Ta₃Cr₃C (Fd3̄m, No. 227), (111)-oriented surface by learned potential, on a structure that it relaxed and DFT didn't => Cl adsorption energy from a machine-learned potential (geometry optimized with that potential, not DFT) -2.76 eV, OH adsorption energy from a machine learning potential (structure relaxed with that potential, not DFT) -2.20 eV, E_ads(Cl) − E_ads(OH) (ML potential energies and geometry, not DFT-relaxed) -0.56 eV